First-principles data

r2SCAN run on Rh2InP (Pmmn) finished: PDOS(EF) of rhodium 4d orbitals per eV per atom of Rh = 0.29, PDOS(EF) of indium 5s orbitals per eV per atom of In = 0.045, PDOS(EF) of indium 5p orbitals per eV per atom of In = 0.20, PDOS(EF) of phosphorus 3p orbitals per eV per atom of P = 0.19
r2SCAN run on YMg5Rh2 (Immm) finished: PDOS(EF) of yttrium 4d orbitals per eV per atom of Y = 0.75, PDOS(EF) of rhodium 4d orbitals per eV per atom of Rh = 0.37
r2SCAN+rVV10 run on CuGeSnTe₃ (P2₁/m) finished: PDOS(EF) of copper 3d orbitals per eV per atom of Cu = 0.26, PDOS(EF) of tin 5s orbitals per eV per atom of Sn = 0.13, PDOS(EF) of tin 5p orbitals per eV per atom of Sn = 0.16, PDOS(EF) of germanium 4s orbitals per eV per atom of Ge = 0.25, PDOS(EF) of germanium 4p orbitals per eV per atom of Ge = 0.11, PDOS(EF) of tellurium 5s orbitals per eV per atom of Te = 0.010
r2SCAN run on AsNiPd₅ (P4/mmm) finished: PDOS(EF) of nickel 3d orbitals per eV per atom of Ni = 0.82, PDOS(EF) of palladium 4d orbitals per eV per atom of Pd = 0.20, PDOS(EF) of arsenic 4s orbitals per eV per atom of As = 0.051, PDOS(EF) of arsenic 4p orbitals per eV per atom of As = 0.29
r2SCAN run on Mg3MnIr2 (Fd-3m) finished: PDOS(EF) of manganese 3d orbitals per eV per atom of Mn = 0.17, PDOS(EF) of iridium 5d orbitals per eV per atom of Ir = 0.24
r2SCAN run on B₁₂Ba₇Ir₁₂ (R3̄m) finished: PDOS(EF) of barium 5d orbitals per eV per atom of Ba = 0.26, PDOS(EF) of iridium 5d orbitals per eV per atom of Ir = 0.25, PDOS(EF) of boron 2p orbitals per eV per atom of B = 0.15
r2SCAN run on Ca₂CoNPd (P4/mmm) finished: PDOS(EF) of calcium 3d orbitals per eV per atom of Ca = 0.080, PDOS(EF) of cobalt 3d orbitals per eV per atom of Co = 0.078, PDOS(EF) of palladium 4d orbitals per eV per atom of Pd = 0.030, PDOS(EF) of nitrogen 2p orbitals per eV per atom of N = 0.015
r2SCAN run on AlGaPt (F4̄3m) finished: PDOS(EF) of platinum 5d orbitals per eV per atom of Pt = 0.20, PDOS(EF) of gallium 4s orbitals per eV per atom of Ga = 0.057, PDOS(EF) of gallium 4p orbitals per eV per atom of Ga = 0.39, PDOS(EF) of aluminum 3p orbitals per eV per atom of Al = 0.32
r2SCAN run on B₂Cr₂Sc (I4/mmm) finished: PDOS(EF) of scandium 3d orbitals per eV per atom of Sc = 0.096, PDOS(EF) of chromium 3d orbitals per eV per atom of Cr = 0.37, PDOS(EF) of boron 2p orbitals per eV per atom of B = 0.092
r2SCAN run on Rh4Cu5 (I4/mmm) finished: PDOS(EF) of rhodium 4d orbitals per eV per atom of Rh = 1.83, PDOS(EF) of copper 3d orbitals per eV per atom of Cu = 0.33
r2SCAN run on AlGa₂Ti₆ (P6̄2m) finished: PDOS(EF) of titanium 3d orbitals per eV per atom of Ti = 1.01, PDOS(EF) of gallium 4s orbitals per eV per atom of Ga = 0.007, PDOS(EF) of gallium 4p orbitals per eV per atom of Ga = 0.17, PDOS(EF) of aluminum 3p orbitals per eV per atom of Al = 0.14
r2SCAN run on Ga₄Sc₅ (C2/m) finished: PDOS(EF) of scandium 3d orbitals per eV per atom of Sc = 0.82, PDOS(EF) of gallium 4s orbitals per eV per atom of Ga = 0.011, PDOS(EF) of gallium 4p orbitals per eV per atom of Ga = 0.24